Simulation summary

1. pristine Ru(0001), surface Ru atom (bonded to 9 Ru, and to 2 C of the adsorbate; 0.1 Å above the adsorbate-free surface's top heavy atom; one of 2 alike) beside intact adsorbed 3-hexyne, 0.99 nm⁻² coverage: PBEsol ΔSCF on r²SCAN+rVV10 geometries (remark: its lab check passed, but had no case like this) BE(Ru 3d5/2) relative to the Fermi edge with single-line experimental calibration 279.84 eV, Ru 3d5/2 CLS relative to the substrate component -0.15 eV